DFT results

Compound	Symmetry	Case	Method	Result
Ba3CrO5	P4/mmm	-	DFT (PBEsol)	bulk elastic modulus 107 GPa
tetragonal Fe4ZnAl3	I4/mmm, tetragonal	-	revTPSS	magnetic moment 0.00 μB per atom
2H-NbS2 (0001)	-	-	DFT (r2SCAN)	surface formation energy 0.05 J m-2
La7MgMn4Fe3O24	R3	-	hybrid DFT (HSE06)	E_f -2.66 eV atom⁻¹
tetragonal Mo4CrAs4	I4/m, tetragonal	-	DFT (PBEsol)	D_calc 8.45 g/cm^3; energy relative to the most stable decomposition products 16 meV atom⁻¹; density of states at the Fermi level 0.71 per eV per atom
cubic Tb4ReGa12	Im-3m, cubic	-	DFT (r2SCAN)	rigidity modulus 47 GPa; tensile modulus 119 GPa
cubic HfOSe	P213, cubic	-	DFT (r2SCAN)	rigidity modulus 61 GPa; tensile modulus 160 GPa
Ba2Pt3Ag8Cd6	R-3m	(0001) surface	DFT (r2SCAN)	surface formation energy 0.83 J m-2